H-saturated Si(100)-2×1 (two H per dimer, one on each Si), gain peak (mostly the symmetric C-H stretch of CH3 bonded to C) in the infrared difference spectrum (after less before, reacting groups only, field normal to the surface, 20 cm-1 line width) of the step Si-H* + Si(nPr)Cl3 → Si-Si(nPr)Cl2* + HCl, simulation cell of 1.2 nm²
functional: r2SCAN+rVV10
remark: not checked against measurements; this method's intensities are noisy on Si and Ge, and weak ones by twofold or more; the product may have lower forms
IR band strength gained per cell, quoted for a single line with the same peak height: 9.7 km/mol

α-cristobalite SiO2(101) slab bearing 4.9 single silanols (≡Si-OH) per square nanometer of surface, gain peak (mostly the antisymmetric C-H stretch of CH3 bonded to N; the higher in wavenumber of 2 such) in the infrared difference spectrum (after less before, reacting groups only, field normal to the surface, 20 cm-1 line width) of the step O-H* + SiMe2(NMe2)2 → O-SiMe(NMe2)2* + CH4, simulation cell of 1.6 nm²
functional: r2SCAN+rVV10
remark: not checked against measurements; the product may have lower forms
IR band strength gained per cell, quoted for a single line with the same peak height: 11 km/mol